tetragonal Ge2IrO6 in P42/mnm / r2SCAN meta-GGA (remark: the magnetic order is undecided) / magnetic moment per atom 0.00 μ_B/atom
trigonal WN2H in P3m1 / r²SCAN, for the best-conducting or the mean polarisation / threshold energy for interband transitions to give ε″ = 1 (most conductive or averaged polarisation) 1.78 eV / first plasmon energy E_p (best-conducting or mean polarisation) 1.17 eV
orthorhombic Be2SiS4 in Pmn21 / r²SCAN+rVV10 / mean atomic volume 17.1 Å^3/atom
hexagonal ordered W0.5Mo0.5Te2 in P-6m2, carriers: holes / HSE06 with spin-orbit coupling where it matters, at 300 K / HSE06 hole DOS mass 0.54 m0
orthorhombic Rb2As3 in Fddd / HSE06 hybrid DFT / computed E_g (direct) 1.32 eV / D_calc 3.60 g/cm³
α-MoSi2(1 1 0) surface in I4/mmm / r2SCAN meta-GGA / surface energy 2.30 J/m^2
orthorhombic LiSr9Zn4Sb9 in Pmc21, spin polarization neglected / r²SCAN+rVV10 / ΔH_f -1.01 eV/atom
monoclinic Ga4V2O11 in P21/c / r2SCAN meta-GGA / ΔH_f -2.17 eV/atom